First-principles data

According to transition-state theory on ωB97M-V//r2SCAN+rVV10, the reaction O-H* + HfI4 → O-HfI3* + HI at a full inhibitor layer of trimethoxy(propyl)silane (bound by Si(nPr)(OMe)3 + H* → SiC5H13O2* + CH4O; 2.8 per nm²), less one molecule per cell, on amorphous SiO2 with 4.1×10¹⁴ OH/cm² (1.45 nm² cell, gas at 10 Pa) (remark: not checked against measurements; one patch of a glass that a learned potential made; the slab has a lower form; with estimated vibrations) has a base-10 logarithm of the per-site net rate in s⁻¹ at 150 °C, assuming no competing reactions of 3.8, a base-10 logarithm of the per-site net rate in s⁻¹ at 250 °C, assuming no competing reactions of 3.9 and a base-10 logarithm of the per-site net rate in s⁻¹ at 350 °C, assuming no competing reactions of 3.9.